Crystal  Space group  Case  Method  Remark  Result
Ge  -  cobalt at a substitutional site (Co_Ge), at the measured lattice, charge -1, spin 1, about C3v symmetry, nucleus: Ge with 4 Ge at 2.44 to 2.46 Å, 3.98 Å from the atom with the most spin, mean of 6 alike  HSE06  sensitive to the k-mesh; the isotropic part lacks core polarization  principal ⁷³Ge hyperfine value (smallest in size) -5.78 MHz; principal ⁷³Ge hyperfine value (middle in size) -5.96 MHz; principal ⁷³Ge hyperfine value (largest in size) -6.91 MHz
the reaction MoF* → Mo* + F* on Si-terminated Mo3Si(110) precovered with 14.8 Si per nm²  -  1.35 nm² cell  harmonic transition-state theory on RPBE//rev-vdW-DF2  the surface itself rearranges; the layer has a lower arrangement that the search missed; the barrier may be too high, as the path starts above the reactants' lowest state; the saddle has no imaginary mode on a rigid slab; a lower path, on which other bonds change too, may exist  log10 of the forward rate constant in s⁻¹ (200 °C) 1.7; log10 of the forward rate constant in s⁻¹ (300 °C) 3.5; log10 of the forward rate constant in s⁻¹ (400 °C) 4.8
monoclinic ZrO2  P21/c, monoclinic  silver at the zirconium position (Ag_Zr), spin magnetic moments of 1 and 0 μB in charge states 0 and -1, respectively  DD-r2SCAN  one charge is never the lowest (negative U); the same atoms are lower as another defect; the host also self-traps holes; from an extrapolated curve; such barriers missed their lab check, and real ones can be far lower  classical capture barrier from the configuration-coordinate curves (hole capture at charge -1) 0.01 eV
gaseous PH2I  -  name: iodophosphine  binary-encounter-Bethe (BEB) theory on Hartree-Fock orbitals with an ωB97M-V threshold  this method missed its lab check  peak total electron-impact ionization cross section 9.76 Å²
Ga at the As site near the cation-terminated In0.5Ga0.5As(001) interface with Al2O3 on top  -  Al2O3 on the lower cation-terminated (001) side of In0.5Ga0.5As, interface 2, site 4.7 Å into the In0.5Ga0.5As with a coordination shell of 2 Ga and 2 In  TASK  one site in one model; not converged with the cell's size; the same calculation in HSE06 missed its lab check  effective correlation energy U (charge +1) 0.39 eV; effective correlation energy U (charge 0) 0.34 eV; effective correlation energy U (charge -1) 0.44 eV
surface SiH3N(CH3)2 splitting into N(CH3)2 and SiH3, all adsorbed, on Ni/Si-terminated NiSi(111) precovered with 1.7 CH2CHCH2 per nm²  -  surface cell area 1.16 nm²  harmonic transition-state theory on optB88-vdW//rev-vdW-DF2  the same calculation in rev-vdW-DF2 missed its lab check on clean surfaces' barriers; may be too fast, as any rise to the separated fragments isn't counted  log10 of the reaction probability per collision from the gas (300 °C, if the layer doesn't block it) -0.2
monoclinic HfO2  P21/c, monoclinic  silicon at the hafnium position neighboring tungsten at the hafnium position (Si_Hf–W_Hf), charge 0, spin 1, about C1 symmetry, nucleus: Si with 4 O at 1.65 to 1.72 Å, part of the defect, 3.65 Å from the atom with the most spin  r2SCAN on HSE06 geometries  the isotropic part lacks core polarization  isotropic ²⁹Si hyperfine coupling a -12.1 MHz; axial ²⁹Si hyperfine coupling b (A∥ = a + 2b) -0.60 MHz
missing oxygen atom in amorphous In-Ga-Zn oxide with In, Ga and Zn in the atomic ratio 1:3:2  -  averaged across sites  DD-PBE0  a learned potential made the glass; not checked against measurements  transition level below conduction band (+2/0, with both charges kept at one site) 0.86 eV
rutile SnO2  P42/mnm, tetragonal  silver at the tin position (Ag_Sn), spin magnetic moments of 0 and 1 μB in charge states +1 and 0, respectively  HISS  -  mass-weighted displacement ΔQ between the charge states (+1/0) 1.61 amu^½ Å; largest displacement of an atom between the charge states (+1/0) 0.17 Å
initially bare 4H-SiC(11-20), after adsorbing 22.4 F per nm²  -  removal of one surface atom as SiF4(g), 1.07 nm² cell  HSE06//r2SCAN+rVV10  not checked against measurements; a rebuilt layer, which a real surface needn't reach; an upper bound  removal energy (at the easiest site found, with any ligands taken from the surface) 1.91 eV
OH-terminated bixbyite In2O3(111) with a bridging OH density of 3.4 nm⁻²  -  surface In atom (bonded to 5 O, and to N of the adsorbate; 1.1 Å below the adsorbate-free surface's top heavy atom) beside the adsorbed product of the step O-Sn(NMe2)3* + H2O → O-Sn(NMe2)2(OH)* + HNMe2 (earlier: Sn(NMe2)4 binds at O-H and loses NMe2 as HNMe2), 0.56 nm⁻² coverage  r2SCAN on r2SCAN+rVV10 geometries  the product may have lower forms  Bader charge of In (ground state) 1.90 e; Bader charge of In (with the core hole, counting its charge) 2.30 e
GaSb(110) surface without adsorbates  -  reaction Al (adatom) + Ga (top layer) → Al (top layer) + Ga (adatom) (incorporation of an adatom), 1.58 nm² surface cell  RPBE//r2SCAN+rVV10  not checked against measurements  incorporation energy (negative if favourable) -0.42 eV
non-crystalline In-Zn oxide of metal composition In:Zn = 1:3  -  In atom (bonded to 5 O; to 4 O without the defect; 2.82 Å from the defect) at two interstitial H from a split H2 (charge 0; as one H on metal and a hydroxyl; the metals nearest to either H are Zn at 1.6 Å, Zn at 1.7 Å, Zn at 2.5 Å, Zn at 2.5 Å and In at 2.7 Å)  LAK on r2SCAN geometries  such values missed their lab check, which had only other elements; a learned potential made the glass; includes a lasting rearrangement of the glass  quadrupole coupling C_Q of ¹¹⁵In -141 MHz
hydroxylated α-Al2O3(0001), with 15.3 bridging OH per nm²  -  band of the bend of CH bonded to two C (the 6th highest in wavenumber of 9 such; one mode per cell) at the reacting site after the step O-H* + SiPh(OMe)3 → O-SiPh(OMe)2* + MeOH, 1.4 nm² cell  PBEsol  not checked against measurements; the product may have lower forms; rough, from few k-points  infrared intensity (per cell, summed over both in-plane directions) 3.0 km/mol
Cu  Fm-3m, cubic  (100) cleavage through a layer of substitutional Si on Cu sites, 3.92 Si atoms/nm² (1 per 4 primitive surface cells), charge-neutral supercell, cleaved between atomic layers 1.79 Å apart  r2SCAN  -  rigid separation energy (at a rigid opening of 0.25 Å) 0.279 J/m²; rigid separation energy (at a rigid opening of 0.45 Å) 0.694 J/m²; rigid separation energy (at a rigid opening of 0.55 Å) 0.921 J/m²; rigid separation energy (at a rigid opening of 0.65 Å) 1.149 J/m²; rigid separation energy (at a rigid opening of 0.9 Å) 1.675 J/m²; rigid separation energy (at a rigid opening of 1.4 Å) 2.447 J/m²
amorphous In-Zn oxide (In:Zn = 5:1)  -  In atom (bonded to 5 O; 3.09 Å from the defect) at interstitial H (charge +1; as a hydroxyl; nearest metals Zn at 2.5 Å, Zn at 2.5 Å, In at 2.7 Å, In at 2.7 Å and In at 2.8 Å)  r2SCAN  such values missed their lab check, which had only other elements; a learned potential made the glass  quadrupole coupling C_Q of ¹¹⁵In -246 MHz; field-gradient asymmetry η 0.60
hexagonal La2O3  P-3m1, trigonal  germanium at the lanthanum position neighboring hafnium at the lanthanum position (Ge_La–Hf_La), charge +2, atom: Ge with 4 O at 1.76 to 1.81 Å, part of the defect  PBEsol ΔSCF on r2SCAN geometries  such values missed their lab check  core-level Ge 2p binding-energy shift (relative to Ge on La's site at charge +1) 0.03 eV
amorphous Ga-Zn oxide (Ga:Zn = 5:1)  -  O atom (bonded to 3 Ga at 1.84 to 1.90 Å), defect-free, quenched sample 3  r2SCAN with semicore states  such values missed their lab check; a learned potential made the glass  quadrupole coupling C_Q of ¹⁷O 5.60 MHz
amorphous InGaZnO_x (In/Ga/Zn molar ratio 1/4/1)  -  Ga atom (bonded to 4 O; 3.45 Å from the defect) at an O vacancy holding one H (charge -1; as H on metal; the missing O was bonded to 3 Ga; nearest metals Ga at 1.6 Å, Ga at 1.7 Å, Ga at 2.1 Å, Ga at 3.4 Å and Ga at 3.5 Å)  LAK on r2SCAN geometries  such values missed their lab check; a learned potential made the glass; metals trap two of the electrons, and in HSE06 such forms are almost never as stable as charge +1; the sign means little, as η is near 1  quadrupole coupling C_Q of ⁷¹Ga 9.4 MHz
non-crystalline In-Ga oxide of metal composition In:Ga = 1:5  -  O atom (neighbours Ga at 1.83 Å (which has 4 O), Ga at 1.86 Å (4 O), In at 2.27 Å (5 O); 3.31 Å from the defect) at an O vacancy (charge 0; the missing O was bonded to 3 Ga; nearest metals Ga at 1.7 Å, Ga at 2.2 Å, Ga at 2.2 Å, Ga at 3.4 Å and Ga at 3.5 Å), smeared by 1 eV, energy axis anchored to the peak position measured for ZnO  r2SCAN with half a core hole  such values missed their lab check; a learned potential made the glass; includes a lasting rearrangement of the glass  onset of the O K-edge absorption (where the cross-section reaches 0.25 Mb) 532.54 eV; centroid of the O K-edge absorption (over 528 to 548 eV) 538.99 eV; peak energy of the O K-edge absorption (1st of 4 peaks) 534.6 eV; peak energy of the O K-edge absorption (2nd of 4 peaks) 536.8 eV; peak energy of the O K-edge absorption (3rd of 4 peaks) 540.2 eV; peak energy of the O K-edge absorption (4th of 4 peaks) 545.1 eV
second transition state in the aqueous cleavage of the B-N bond of B(NH2)2-NHB(NH2)2 (a cluster model of boron nitride) by HF  -  3 further explicit waters, etchant at 1 mol/L, associative path; at this point: H transfer  ωB97M-V/SMD//B3LYP-D4  -  B-N Wiberg bond order (bond to the leaving group) 0.74; intrinsic atomic orbital charge on the central B 0.86 e; intrinsic atomic orbital charge on the leaving N -0.79 e
adatom of H on free-standing monolayer ZrNCl (β)  -  -  HSE06  -  most stable charge with Fermi level in mid gap 1 e; highest stable charge 1 e; lowest stable charge 0.00 e
Ni3Si  Pm-3m, cubic  niobium at the silicon position (Nb_Si), chemical potentials bounded by the elemental phases or spontaneous vacancy formation, competing compounds not considered  PBEsol on r2SCAN geometries  not checked against measurements  solution energy (Ni-rich, Nb from bulk Nb) -0.91 eV; solution energy (Si-rich, Nb from bulk Nb) 1.20 eV
reaction Ir(acac)(CO)2* → Ir(CO)2* + acac* on Ir(111) precovered with 5.6 NH per nm²  -  1.61 nm² cell, acac: acetylacetonate  harmonic transition-state theory on RPBE//rev-vdW-DF2  the layer has a lower arrangement that the search missed; the barrier may be far too high, as the path may not begin at the reactant's lowest pose; the layer rearranges into a higher form than its reference, and a lower one may exist; the search may have missed a lower arrangement of the layer; DFT didn't follow the whole path; may be too fast, as any rise to the separated fragments isn't counted  log10 of the forward rate constant in s⁻¹ (200 °C) -9.1; log10 of the forward rate constant in s⁻¹ (300 °C) -5.2; log10 of the forward rate constant in s⁻¹ (400 °C) -2.4; log10 of the reaction probability per collision from the gas (300 °C, if the layer doesn't block it) -24.2